- cadmium metastannate (C2/m, monoclinic): SevenNet-l3i5 (machine-learned potential) bulk modulus 98 GPa [experimental value: CdSnO3 (phase not stated): bulk modulus 185 GPa]
- zincblende cadmium selenide: PBEsol bulk modulus 53 GPa [experimental value: CdSe (P63mc): bulk modulus 55 GPa]
- SrCaTi2O6 (Fm-3m, cubic): PBEsol bulk modulus 188 GPa
- PtPdIr2Si4 (Pm, monoclinic): PET-OMat-S (machine-learned potential) bulk modulus 186 GPa
- W2MoS9 (Cmmm): PET-OMAD-S (machine-learned potential) bulk modulus 74 GPa
- Ti3Ir3GeSi2 (P-62m, hexagonal): MACE-MPA-0 (machine-learned potential) bulk modulus 193 GPa
- InGa3Se4 (P3m1, trigonal): PET-OMat-S+D3(BJ) (machine-learned potential) bulk modulus 31 GPa
- BaPd2PAs (P4mm): PBE bulk modulus 58 GPa
- Fe7Ru (P-6m2, hexagonal): PET-OMat-S (machine-learned potential) bulk modulus 113 GPa
- beta-molybdenum disilicide: LDA bulk modulus 227 GPa [experimental value: MoSi2 (tetragonal, I4/mmm): bulk modulus 188.7 GPa (298 K, sample density 5.966 g/cm3, about 95% dense)]
- MnPd3 (Pm-3m, cubic), in the unit cell of MnNi3: SevenNet-0 (machine-learned potential) bulk modulus 563 GPa
- SnGe3Si8 (P3m1, trigonal): MACE-MPA-0 (machine-learned potential) bulk modulus 75 GPa
- ZnZrO3 (R3c): SevenNet-l3i5 (machine-learned potential) bulk modulus 145 GPa
- PbCdS2 (R-3m), on the lattice of PbZnS2: PET-MAD-S 1.6 (machine-learned potential) bulk modulus 100 GPa
- Zn3SeTe2 (I-4m2, tetragonal): Stillinger-Weber (force field) bulk modulus 67 GPa
- ScInAl2N4 (P3m1): PBE bulk modulus 155 GPa
- diamond-cubic germanium (Fd-3m, cubic): vdW-DF-cx bulk modulus 64 GPa [experimental value: bulk modulus 75.8 GPa]
- zirconium nitride (Fm-3m, cubic), in the unit cell of TiN: vdW-DF-cx bulk modulus 643 GPa [experimental value: unstrained ZrN (cubic rocksalt, Fm-3m): bulk modulus 249 GPa]
- layered hexagonal AlN (P63/mmc), started as P63/mmc: PW91 bulk modulus 206 GPa [experimental value: AlN (wurtzite, P63mc): bulk modulus 220 GPa]
- BaCa2Bi2 (P-3m1, trigonal): PET-OMat-S (machine-learned potential) bulk modulus 26 GPa
- LaSc2N3 (P-3m1): PET-OMAD-S (machine-learned potential) bulk modulus 158 GPa
- Cd4MgSe5 (I-4m2, tetragonal): PET-MAD-S 1.6 (machine-learned potential) bulk modulus 48 GPa
- InGaAl4N6 (Cm, monoclinic): PET-MAD-S 1.6 (machine-learned potential) bulk modulus 189 GPa
- BaAl2PbO6 (P4/mmm): MACE-MPA-0 (machine-learned potential) bulk modulus 130 GPa
- Cs2CdPbF6 (Fm-3m, cubic): PET-MAD-S 1.6 (machine-learned potential) bulk modulus 52 GPa
- InSb (P63/mmc): PBE bulk modulus 46 GPa [experimental value: InSb (zincblende, F-43m): bulk modulus 47 GPa]
- Pt8Al2Te (P4/mmm): SevenNet-0 (machine-learned potential) bulk modulus 148 GPa
- cubic Laves phase LuAl2: PBEsol+D3(BJ) bulk modulus 96 GPa
- Zr4Pt3NiGe4 (R3m): MACE-MPA-0 (machine-learned potential) bulk modulus 164 GPa
- Ru (Fm-3m): optB88-vdW bulk modulus 304 GPa [experimental value: Ru (P63/mmc): bulk modulus 320.8 GPa (298 K, isothermal)]
- LiLu2ZnIn2 (P-6m2, hexagonal): PET-OMat-S (machine-learned potential) bulk modulus 54 GPa
- SnSi4C5 (Imm2, orthorhombic): MACE-MPA-0 (machine-learned potential) bulk modulus 195 GPa